DFT results

Formula & Space group & Case & Method & Remark & Result & measured \\
\hline
orthorhombic As$_3$Fe$_2$AlO$_9$ & Cmmm, No. 65 & - & PBEsol & - & calculated density 5.514 g/cm3; ⟨d$_{NN}$⟩ 1.908 Å; unit-cell edge length a 5.358 Å; lattice parameter b 15.82 Å; lattice parameter c 3.607 Å; average distance from the As site to its 12 nearest neighbors 2.602 Å & - \\
TiVO4 & I41md & - & PBE & - & atomic volume 10.4 A^3/atom & - \\
orthorhombic Ca$_2$In$_2$O$_5$ & Ima2, No. 46 & under biaxial strain of -0.5% in the (001) plane & PBE & doubtful & reciprocal of the direction-averaged inverse hole effective mass 0.914 m_0 & - \\
ZrTi9Ge6 & Amm2 & -1.6% biaxial strain in the (010) plane & PET-OMat-S (machine-learned potential) & - & strain-induced change in total energy 6.325 meV per atom; mean biaxial stress (tension positive) -4.001 GPa & - \\
orthorhombic TaTi$_3$O$_8$ & C222, No. 21 & - & PBE & - & net magnetization 0.04 Bohr magnetons per atom & - \\
brookite (TiO$_2$) & - & - & PBE & - & unit-cell edge length a 5.180 Å; lattice parameter b 9.270 Å; lattice parameter c 5.507 Å; calculated density 4.013 g/cm3; ⟨d$_{NN}$⟩ 1.891 Å; minimum distance from Ti to any other atom 1.869 Å & a = 9.19 Å (oP24, on the paper's own axes), density 4.14 g/cm³ (brookite, printed as specific gravity) \\
orthorhombic NbMoO$_5$ & Amm2, No. 38 & under biaxial strain of +2.4% in the (001) plane & PBEsol & - & atomic volume 13.7 A^3/atom & - \\
Al2TeSe & R3m & - & LDA & without LO-TO splitting & highest-frequency Γ mode without LO–TO splitting 447 cm⁻¹ & - \\
trigonal ordered Ge$_{0.5}$Sn$_{0.5}$S$_{1.5}$Se$_{0.5}$ & P3m1, No. 156 & - & PBE+D3(BJ) & - & reciprocal of the direction-averaged inverse hole effective mass 0.629 m_0 & - \\
Sn3Si3N8 & C2 & - & r²SCAN & - & atomic volume 12.1 A^3/atom & - \\
D019 YAl$_3$ & P6$_3$/mmc, No. 194 & (0001)-plane biaxial strain: -3.6%, cell clamped out of plane & r²SCAN & doubtful & strain-induced change in total energy 30.52 meV per atom & - \\
monoclinic Cd$_3$Zn$_3$S$_5$Se & Cm, No. 8 & under biaxial strain of -0.5% in the (001) plane & optB88-vdW & - & reciprocal of the direction-averaged inverse hole effective mass 0.358 m_0 & - \\